Computed values

Within HSE06@PBE, ClHLi<sub>2</sub>O (Pnma) is found to have a computed direct band gap of 6.982 eV.

Within DFT (PBE), niccolite (AsNi) (remark: without LO-TO splitting) is found to have an ω<sub>max</sub>(Γ) of 274 cm^-1.

Within DFT (PBE), GaN<sub>2</sub>Sb (P3m1) (P = 0.5 GPa) is found to have a lowest optical phonon frequency at Γ (imaginary shown as negative) of 68.72 cm^-1.

Te<sub>2</sub>TlY (I4/mcm) was studied in DFT-LDA (remark: without LO-TO splitting), where its ω<sub>max</sub>(Γ) equals 192 cm^-1.

CaO<sub>6</sub>SrTi<sub>2</sub> (Pmm2) ((001) biaxial strain, ε<sub>∥</sub> = -1.5%, ε<sub>⊥</sub> = 0) was studied in r2SCAN meta-GGA (remark: doubtful), where its orientationally averaged effective hole mass (harmonic average) equals 1.231 m0.

Within PBE+D3(BJ), F<sub>4</sub>GeMoP<sub>2</sub> (Amm2) is found to have a density of 3.227 g/cc, an average distance from each atom to its closest neighbor of 1.917 Å, a lattice constant a of 5.407 Å and an average P-site bond length (2 nearest neighbors) of 2.210 Å.

AlB<sub>3</sub>N<sub>4</sub> (P-4m2) (+1.5% equibiaxial strain in (110)) was studied in r2SCAN meta-GGA, where its lattice strain Δd/d<sub>0</sub> of the (110) planes equals -0.982 %.

HfZrN2 (P4/mmm) was studied in r2SCAN meta-GGA, where its bulk modulus K equals 277 GPa.